formula, system, functional, remark, energy change on moving that nitrogen atom into the electrode [eV]
wurtzite Al0.67Sc0.33N(0001) film sandwiched between two Pt(111) electrodes under short-circuit boundary conditions, "8 cation planes thick, ordered alloy with zigzag chains of the rarer cation, fcc Pt strained to fit the film, abrupt single-domain model, polarized from bottom to top, with one N moved from the film's outermost layer into the electrode at the bottom interface, one per 55 Å², neutral cell", LDA on r2SCAN+rVV10 geometries, not checked against measurements; an electrode reconstructed, 1.82